monoclinic ZrO2 (space group P21/c), N on O's site next to N on O's site, charge +2, spin 1, on the O site with 3 Zr at a mean 2.09 Å and the O site with 3 Zr at a mean 2.09 Å, about C1 symmetry, nucleus: Zr with 6 O at 2.07 to 2.26 Å and 1 N at 2.28 Å, 2.28 Å from the atom with the most spin
functional: r2SCAN on HSE06 geometries
remark: the ground state is unsure; the isotropic part lacks core polarization; in a test radical the isotropic part was over 25% off the all-electron value
axial ⁹¹Zr hyperfine coupling b (A∥ = a + 2b): -3.89 MHz

HfZrO4 (space group Pc), Al on Zr's site next to interstitial H, polar orthorhombic phase, Hf and Zr in alternate (001) planes, charge -1, spin 1/2, about C1 symmetry, nucleus: Zr with 7 O at 2.06 to 2.28 Å, 3.47 Å from the atom with the most spin
functional: DD-PBE0 on HSE06 geometries
remark: hardly checked against measurements for such a metal; this charge is never the stable one; the orbital term is left out, and may be large; the isotropic part lacks core polarization
axial ⁹¹Zr hyperfine coupling b (A∥ = a + 2b): -1.99 MHz